Calculated properties

crystal; space group; system; functional; remark; result
m-hafnium oxide; -; Cu_{i}–La_{Hf}, lowest formation energy configuration for each q; DFT-r2SCAN; "the supercell may bias an open shell's anisotropy; not checked against measurements"; "minimum principal component of the elastic dipole tensor, charge state +1, Fermi level at the valence band maximum (positive for expansion) 21.3 eV; second-largest principal value of the elastic dipole tensor P_ij at q = +1 with the Fermi level at the valence band edge (positive sign for expansion) 23.9 eV; highest principal component of the elastic dipole tensor, P_max (charge state +1, Fermi level at the valence band maximum, positive for expansion of the host) 34.9 eV"
aqueous cleavage of the Si-H bond of Si(OH)-H on an edge of a ten-atom cage cut from silicon and capped with H, as on a (100) face (a cluster model of silicon) by HF with H3O⁺; -; associative reaction path, 1 M etchant as a preformed complex, 3 added explicit waters; ωB97M-V/SMD//B3LYP-D4; this method missed its lab check; "electronic energy of the pre-reaction complex with respect to the separated reactants -42.5 kJ/mol; E_elec rel. to isolated reactants (TS1, Si-F formation/H transfer) -18.6 kJ/mol; E_elec rel. to isolated reactants (INT, adduct) -39.2 kJ/mol; electronic energy of the second transition state relative to the separated reactants (Si-H breaks and 2 H transfers) 18.1 kJ/mol; electronic energy of the product complex relative to the isolated reactants -117.2 kJ/mol"
Al3Y; P63/mmc; randomly placed Al atoms on Y sites, 6.2 per 100 lattice sites, or 25% of the Y sites, atoms at rest, averaged over directions; r²SCAN + Kubo-Greenwood on PBEsol geometries; over 15% unsure, as the sampled cells differ; "residual (zero-temperature) resistivity 54.7 μΩ-cm; residual resistivity per unit defect concentration 8.8 μΩ cm per % of sites"
Ta(CH3)3Cl2* dissociation to Ta(CH3)3Cl* + Cl* on the (10-12) face of Si-terminated TaSi2 carrying 3.9 N(CH3)2 per nm²; -; surface cell area 1.53 nm²; RPBE//rev-vdW-DF2; the reactant is unbound in this method, so this means little; activation energy (E_a) relative to the adsorbed reactant state 2.14 eV
hexagonal lanthanum oxide; -; Mg_{La} center; DFT-HSE06; "a further charge may be stable; not checked against measurements"; "most positive stable charge 2 e; lowest stable charge state q -1 e"
Pd2Al3; No. 164; free-standing 3.1 nm thick (0001) film, 30-atomic-layer slab, both surfaces Al-terminated, unrelaxed spacing of 1.02 Å to the subsurface Pd layer, T = 300 K, transport along [11-20]; PBEsol + non-self-consistent spin-orbit coupling on rescaled r²SCAN geometries; not checked against measurements; "G_ball/W 21.8 G₀/nm; G_ballistic/A 0.546 ×10¹⁵ S/m²; ballistic conductance per unit area relative to bulk 0.983; relative conductivity σ/σ_bulk (constant-τ approximation, same τ for both) 0.895"
metathesis reaction TaHCl4 + SiH4 → TaH2Cl3 + SiH3Cl in the gas phase; -; -; ωB97M-V//ωB97X-D3(BJ); not checked against measurements; "molar reaction enthalpy Δ_rH at T = 298 K 54.9 kJ/mol; Gibbs free energy of reaction at 100 °C and 1 bar 48.5 kJ/mol; Gibbs free energy of reaction at 200 °C and 1 bar 46.7 kJ/mol; Gibbs free energy of reaction at 300 °C and 1 bar 44.9 kJ/mol; Gibbs free energy of reaction at 400 °C and 1 bar 43.1 kJ/mol"
decomposition of HCOOH* to CHOH* + O* over Rh(111) in the presence of coadsorbed cyclopentadienyl (Cp) at 1.9 nm⁻²; -; surface cell area 1.57 nm²; harmonic transition-state theory on RPBE//rev-vdW-DF2; an adsorbed state may be short-lived; "log10 of the forward rate constant in s⁻¹ at 200 °C -0.5; log10 of the forward rate constant in s⁻¹ at 300 °C 1.7; log10 of the forward rate constant in s⁻¹ at 400 °C 3.3"
RuCl4 adsorbed on Al/Ru-terminated RuAl(110); -; -; detailed balance with unit sticking on r²SCAN+rVV10//rev-vdW-DF2; "the same calculation in rev-vdW-DF2 missed its lab check on binding energies; may be bound too weakly, as this method favours another spin; the slab's lower magnetic state isn't used"; "desorption rate constant at 200 °C, log10(k/s⁻¹) -48.0; desorption rate constant at 300 °C, log10(k/s⁻¹) -36.4; desorption rate constant at 400 °C, log10(k/s⁻¹) -28.3"
alpha-quartz SiO2; P3221; Zr on Si's site next to interstitial F, charge 0, spin 1/2, about C1 symmetry; PBEsol on HSE06 geometries; -; "total fluorine spin population 0.26 electrons; total oxygen spin population 0.76 electrons; total silicon spin population -0.01 electrons; total zirconium spin population -0.01 electrons"
amorphous In-Ga-Zn oxide (In:Ga:Zn = 3:1:1); -; "In atom (bonded to 5 O; 3.46 Å from the defect) at interstitial H (charge -1; as H on metal; nearest metals In at 1.8 Å, In at 2.3 Å, In at 2.7 Å, In at 3.0 Å and Ga at 3.2 Å)"; DFT-r2SCAN; "such values missed their lab check, which had only other elements; a learned potential made the glass; usually not the lowest form at this charge"; "C_Q (e²qQ/h) of ¹¹⁵In -335 MHz; EFG asymmetry parameter η 0.12"
cuprite (cuprous oxide); -; Zn_{Cu}–Na_{Cu}, lowest formation energy configuration for each q; DFT-HSE06; not checked against measurements; "trap level E_t − E_v (−1/0) 1.83 eV; pressure coefficient of ε(0/-1) − E_V -9 meV/GPa; pressure coefficient of the depth of the (0/-1) charge transition level below the conduction band edge 33 meV/GPa"
bare ruthenium (0001) substrate; -; "band of the C-O stretch of O bonded to C and Ru (the lower in wavenumber of 2 such; one mode per cell) at the reacting site before the step W(CO)5* → W(CO)4* + CO* (earlier: W(CO)6 dissociates at its bond to CO), cell area 1.0 nm²"; rev-vdW-DF2; such values missed their lab check in r2SCAN+rVV10; vibrational frequency in the harmonic approximation 1469 cm-1
BN (boron nitride); No. 216; Mg_{B}–C_{N}, charge +1, spin 1/2, about C1 symmetry, nucleus: C with 3 B at 1.52 to 1.61 Å, 1 N at 1.56 Å and 1 Mg at 1.92 Å, part of the defect, 3.23 Å from the atom with the most spin; r²SCAN on HSE06 geometries; "probably depends on the cell's size; in a test radical the isotropic part was over 25% off the all-electron value"; "carbon-13 contact hyperfine coupling 2.48 MHz; axial component b of the carbon-13 hyperfine tensor (A∥ = a + 2b) 3.05 MHz"
gaseous Ge(NH2); -; name: amidogermanium; binary-encounter-Bethe (BEB) theory on G0W0 levels//ωB97X-D3(BJ); this method missed its lab check; maximum total electron ionization cross section σ_max 7.15 Å²
a-Ga-Zn-O (cation ratio Ga:Zn = 5:1); -; Ga atom (bonded to 5 O at 1.89 to 2.01 Å), undefected host, quenched structure no. 4; DFT-r2SCAN; "such values missed their lab check; a learned potential made the glass"; "⁷¹Ga C_Q -16.7 MHz; EFG asymmetry parameter η 0.57"